Computed values

According to r²SCAN+D3(BJ)-ATM+SOC, the tetragonal Ru4Pt3(110) surface (I4/mmm) (9.5-Å-thick slab) has a density of states N(E) averaged over approximately E_F ± 0.2 eV of 1.079 states/eV per atom. According to HSE03, the (001) surface of YPdAl (Pnma) (15.3 Å film) has a density of states N(E) averaged over approximately E_F ± 0.2 eV of 0.523 states/eV per atom. At the HSE12s+SOC level, the cubic Te(111) surface (Pm-3m) (10.9-Å-thick slab) shows a density of states N(E) averaged over approximately E_F ± 0.2 eV of 0.292 states/eV per atom. At the AM05 level, a neutral Ag vacancy (site 2 of 2) in hexagonal PdAuAg6 (P-6m2) (24-atom cell, chemical potentials of the pure elements) (remark: doubtful: it includes the strain energy of another functional's geometry) shows a formation energy E_f of 1.42 eV.